Simulation summary

formula & system & method & remark & IAO-derived net atomic charge q(O) in the ground state [e] \\
\hline
nitrided SiO2 film on the polar 4H-SiC surfaces & O atom (bonded to 2 Si at 1.62 to 1.63 Å with an angle of 124°; 0.9 Å into the amorphous SiO2 from the interface at the Si face (0001) of 4H-SiC) in a stack & HSE06 & one small model of the interface & -0.89 \\
amorphous SiO2 capped with amorphous Hf0.5Zr0.5O2 & O atom (bonded to 1 Si at 1.65 Å and 2 Hf at 2.07 to 2.27 Å; 0.1 Å into the amorphous SiO2 from the interface) in a stack & HSE06 & one small model of the interface & -0.85 \\
HfO2/N-incorporated SiO2 on (001) silicon & O atom (bonded to 2 Hf at 1.93 to 1.94 Å with an angle of 128°; 5.1 Å into the amorphous HfO2 from the SiO2/HfO2 interface nearest the channel's upper face) in a stack & HSE06 & one small model of the interface & -0.74 \\
Ge(001) with an overlayer of HfO2 & O atom (bonded to 2 Ge at 1.83 to 1.84 Å and 1 Hf at 2.17 Å; 0.4 Å into the Ge from the interface) in a stack & HSE06 & one small model of the interface & -0.80 \\
SiO2 on Si(110) & O atom (bonded to 1 H at 0.99 Å and 2 Si at 1.74 to 1.75 Å; bonded to the added H; 3.5 Å into the amorphous SiO2 from the interface) at interstitial H (charge +1; 4.3 Å into the amorphous SiO2 from the interface) in a stack & HSE06 & one small model of the interface & -0.74 \\
HfO2 on (110)-oriented GaAs & O atom (bonded to 3 Hf at 2.03 to 2.15 Å; 4.9 Å into the amorphous HfO2 from the interface) in a stack & HSE06 & one small model of the interface & -0.77 \\
amorphous InGa3Zn2O8 capped with amorphous HfO2 & O atom (bonded to 2 Ga at 1.87 to 1.89 Å, 1 Zn at 2.13 Å and 1 In at 2.48 Å; 2.8 Å from the defect's centre; 5.0 Å into the amorphous InGa3Zn2O8 from the interface) at an O vacancy (charge +2; 2.5 Å into the amorphous InGa3Zn2O8 from the interface) in a stack & HSE06 & one small model of the interface; includes a wider rearrangement of the stack & -0.88 \\
amorphous HfO2 capped with amorphous La2O3 & O atom (bonded to 1 Hf at 2.00 Å and 3 La at 2.51 to 2.63 Å; 1.3 Å into the amorphous La2O3 from the interface) in a stack & HSE06 & one small model of the interface & -0.75 \\